Q: What does r²SCAN+rVV10 give for GaGeCO6 [P1]?
A: The crystallographic density D_x is 3.97 g/cm^3, the decomposition energy ΔE_d (compound minus competing phases) is 49 meV/atom and the cohesive energy (E_coh) is 5.19 eV per atom.

Q: What does r²SCAN+U give for orthorhombic AlFe3Ni2O8 [Imma]?
A: The crystallographic density D_x is 5.11 g/cm^3.

Task: estimate the r2SCAN result for C1b NiMnSb.
Answer: crystallographic density D_x 7.65 g/cm^3, decomposition energy ΔE_d (compound minus competing phases) -120 meV/atom, cohesive energy (E_coh) 3.86 eV per atom and DOS at E_F 0.29 per eV per atom
Experimentally, it has a density of 7530 kg/m³ (C1_b half-Heusler).

Task: estimate the r2SCAN result for tetragonal ScPtO4 [I4_1md].
Answer: crystallographic density D_x 7.31 g/cm^3, cohesive energy (E_coh) 5.35 eV per atom and DOS at E_F 0.148 per eV per atom

Task: estimate the r2SCAN result for MgHfAl [Pmmn].
Answer: crystallographic density D_x 6.34 g/cm^3, decomposition energy ΔE_d (compound minus competing phases) 35 meV/atom, cohesive energy (E_coh) 4.17 eV per atom and DOS at E_F 0.48 per eV per atom

Q: What does r2SCAN give for orthorhombic Zn2Mg2SiN4 [Pbca]?
A: The crystallographic density D_x is 4.13 g/cm^3, the decomposition energy ΔE_d (compound minus competing phases) is 58 meV/atom and the cohesive energy (E_coh) is 4.10 eV per atom.

Task: estimate the r²SCAN+rVV10 result for hexagonal SnCuP [P6_3/mmc].
Answer: crystallographic density D_x 6.34 g/cm^3, decomposition energy ΔE_d (compound minus competing phases) 168 meV/atom, cohesive energy (E_coh) 3.65 eV per atom and DOS at E_F 0.25 per eV per atom

Task: estimate the r²SCAN+rVV10 result for tetragonal Nb2Te [P4/nmm].
Answer: crystallographic density D_x 8.03 g/cm^3, decomposition energy ΔE_d (compound minus competing phases) 3 meV/atom, cohesive energy (E_coh) 5.70 eV per atom and DOS at E_F 0.74 per eV per atom